Computed values

Task: estimate the hybrid DFT (HSE06) result for B7N5P2 (I-4m2).
Answer: computed bandgap 1.58 eV

Task: estimate the TPSSh result for calcium vanadium oxide (CaV2O6) (C2/m) (+1% uniaxial strain along [001], other dimensions held).
Answer: computed bandgap 3.90 eV